DFT results

We ran PBEsol ΔSCF on HSE06 geometries on a Zr atom (bonded to 6 O at 1.94 to 2.64 Å; 2.1 Å from the defect's centre; 4.6 Å into the amorphous ZrO2 from the interface) at an O vacancy (charge +1; spin moment 1 μB; 5.7 Å into the amorphous ZrO2 from the interface) in a stack of a-ZrO2 on a-Al2O3 (remark: atoms' shifts narrowly missed their lab check; one small model of the interface; includes a move of the unpaired electrons, which photoemission may not show) and found that its final-state (screening) part of the Zr 3d shift (relative to the same atom without the defect) is -0.34 eV.